Computed values

crystal & space group & system & method & remark & result & measured \\
\hline
FeB-type HfSi & - & (100)-oriented surface, thickness t = 10.3 Å & PBE & - & WF 2.80 eV & - \\
gamma-Ni & - & (111)-oriented surface, thickness t = 4.0 Å & r²SCAN & - & WF 5.01 eV & work function = 5.22 eV (fcc, single crystal, (111) face, thermionic emission) \\
beta-brass (CuZn) & Pm-3m & Hf substituting for Zn, 1 in 16 & PET-OMAD-S (machine-learned potential) & - & substitution energy E$_{sub}$ 0.64 eV & - \\
orthorhombic NbW$_4$ intermetallic & Fmmm & (010)-oriented surface, thickness t = 4.5 Å & PBE & - & theoretical band gap 0.00 eV & - \\
anatase-type SnO$_2$ & - & bismuth at the tin position (Bi$_\text{Sn}$), 1-in-10 replacement & LDA & - & substitution energy E$_{sub}$ 2.71 eV & - \\
tetragonal CoNiAlIn intermetallic & I4/mmm & - & r²SCAN & doubtful: it includes the strain energy of another functional's geometry & formation enthalpy -0.21 eV per atom & - \\
stannite Cu$_2$HgSnSe$_4$ & I$\bar{4}$2m & - & PBEsol & - & a-axis length 5.824 Å; unit-cell parameter c 11.42 Å & a = 5.814 Å (tetragonal) \\
InGaNAs & P3m1 & neutral As vacancy, 36-atom cell, from the pure elements & LDA & doubtful: it includes the strain energy of another functional's geometry & formation energy 2.11 eV & - \\